Calculated properties

crystal & space group & functional & result \\
\hline
N$_3$Sc$_2$Y & P$\bar{3}$m1 & AMSET without the carriers' screening of phonons (r²SCAN's bands fitted to HSE06's, with spin-orbit coupling) & μ$_h$ (AMSET, 600 K) 38 cm²/(V s); (S²σ)_max for hole doping (AMSET, T = 600 K) 13.5 μW/(cm K²); S (AMSET, p = 10¹⁹ cm⁻³, T = 600 K) 326 uV/K; figure of merit zT at 600 K and optimal hole doping, using an assumed value of κ$_l$ 0.50; AMSET-calculated p-type mobility at 600 K along the axis with the second-highest mobility 37 cm²/(V s); Fröhlich scattering rate for holes in the pristine material at 600 K 90.2 per ps \\
GaO$_3$Sn & P$\bar{3}$1m & a model fitted to full electron-phonon transport (PBEsol, on bands fitted to HSE06's) & optimal orientation-averaged n-type S²σ from a model fitted to full e-ph matrix elements 3.5 μW/(cm K²) \\
Sc$_4$Zn & I4/mmm & GGA-PBEsol & volumetric mass density 3.78 g/cm3; formation energy ΔE$_{cp}$ relative to the most competing phases 48 meV/atom; DOS(E$_F$) 1.57 per eV per atom \\
GeS$_4$Zn$_2$ & I$\bar{4}$2m & r²SCAN+rVV10 & incompressibility 50 GPa \\
ordered Sr$_{0.2}$Ca$_{0.8}$O & C2/m & HSE06 hybrid DFT & calculated VBM–CBM gap 5.17 eV \\
Sc$_2$SnTe$_4$ & C2/m & r²SCAN+rVV10 & incompressibility 39 GPa \\
KC$_2$N$_3$ (potassium dicyanamide) & P2$_1$/c & HSE06, without spin-orbit coupling & calculated absorber energy bandgap (E$_g$) in the photodiode 5.01 eV \\
Hf$_3$O$_8$Sr$_2$ & C2/m & HSE06 hybrid DFT & atomic volume 15.2 A^3/atom \\
Cu$_2$Nd$_4$O$_7$ & C2/m & r²SCAN+U+rVV10 & incompressibility 131 GPa \\
Ag$_2$SnTe$_4$Tl$_2$ & P2/c & r2SCAN meta-GGA & shear elastic modulus 7 GPa; Young's modulus (Y) 18 GPa \\
Fe$_2$MoO$_9$Sr$_3$ & C2/m & HSE06 hybrid DFT & calculated VBM–CBM gap 2.28 eV \\
Co$_3$Fe$_2$Si & Cmmm & r2SCAN meta-GGA & shear elastic modulus 118 GPa; Young's modulus (Y) 298 GPa \\